Compound & Symmetry & System & experimental value & Functional & Remark & Surface energy [J m⁻²] \\
\hline
α-quartz silica(0001) slab & - & 9.1 Å film & SiO2 (quartz, P3121): mean surface energy 0.78 J/m² (powder) & DFT-PBE & doubtful: it includes the strain energy of another functional's geometry & 2.29 \\
monoclinic ZrSe2 (zirconium diselenide) & P21/c, No. 14 & (100) surface, 19.2 Å film & - & DFT-r2SCAN & doubtful: it includes the strain energy of another functional's geometry & 0.50 \\
hexagonal cerium(III) oxide(0001) slab & - & 11.9 Å film & - & DFT-PBEsol & - & 0.82 \\
YInN2 & P4/nmm & (100) surface, 8.6 Å film & - & rSCAN & doubtful: it includes the strain energy of another functional's geometry & 2.03 \\
hexagonal NbC (niobium carbide) & P63/mmc, No. 194 & (0001) surface, 8.9 Å film & NbC (Fm-3m): mean surface energy 2.35 J/m² & DFT-PBE & - & 1.69 \\
rock-salt ZrC & Fm-3m & (110) surface, 5.0 Å film & ZrC (Fm-3m): mean surface energy 0.9 J/m² & PET-OMAD-S (machine-learned potential) & - & 3.58 \\
NaCl-type cadmium selenide(110) slab & - & 16.0 Å film & - & RPBE & doubtful: it includes the strain energy of another functional's geometry & 0.37 \\
Cu (copper) & - & (001) surface, 5.4 Å film & Cu (Fm-3m): mean surface energy 1.65 J/m² (solid-vapor) & PET-OMat-S (machine-learned potential) & - & 1.62 \\
Ag2GeO3 & Pmmn & (100) surface, 7.6 Å film & - & DFT-PBE & doubtful: it includes the strain energy of another functional's geometry & 0.57 \\
rhombohedral Cs2O (cesium oxide) & R-3m, No. 166 & (11-20) surface, 4.3 Å film & - & DFT-PBE & - & 0.08 \\
monoclinic Ge4MoV(100) slab & P21/m, No. 11 & 12.6 Å film & - & DFT-PBE & doubtful: it includes the strain energy of another functional's geometry & 1.66 \\
FeB-type PtY(010) slab & - & 4.5 Å film & - & r2SCAN+rVV10 & doubtful: it includes the strain energy of another functional's geometry & 1.62 \\